{"compound": "Cu₄Ge₂S₂Te₃Se", "space_group": "P1", "method": "DFT-LDA", "remark": "doubtful: it includes the strain energy of another functional's geometry", "alloy formation enthalpy from the Imm2 parent compounds Cu₂GeSSe₂ and Cu₂GeSTe₂ [meV per atom]": 6.806}